MACE-MPA-0 (machine-learned potential) run on C3 Ta2 Zr1 in C2/c, No. 15 finished: formation energy = -0.76 eV/atom
GFN1-xTB (tight binding) run on In3P2As in Cm, -3% biaxial strain in the (001) plane finished: energy relative to the unstrained cell = 14.95 meV/atom, mean in-plane stress, positive in tension = -2.924 GPa
GFN1-xTB (tight binding) run on Ga1 In1 N2 in P-4m2, No. 115, shear strain of +3.6% between the [110] and [001] directions finished: energy relative to the unstrained cell = 3.033 meV/atom, shear stress = 1.816 GPa
r2SCAN meta-GGA run on Mo3AlC2 MAX phase, -2.4% (0001) biaxial strain finished: volume = 12.1 Å³/atom